Computed values

- beta-gallium(III) oxide (space group C2/m), As_i defect, direction-averaged, q = +5, n_def = 1e20 cm⁻³, carrier-phonon scattering not included: HSE06 (partly with r2SCAN force constants) + T-matrix and Boltzmann transport (remark: the same calculation in r2SCAN missed its lab check on dopants that give free carriers; the defect's scattering is probably a little low; probably a little high, from the phonon mesh) decrease in the lattice contribution to the thermal conductivity at 300 K 38 %, additional thermal resistivity at 300 K 37 m K/kW